Formula & Space group & Theory & Lowest Γ-point phonon frequency excluding acoustic modes (imaginary reported as negative) [cm^-1] \\
\hline
monoclinic CoZr$_2$Ge & #11 & MACE-MPA-0 (machine-learned potential) & 86.52 \\
triclinic PdSeI$_2$ & #2 & MACE-MPA-0+D3(BJ) (machine-learned potential) & 44.76 \\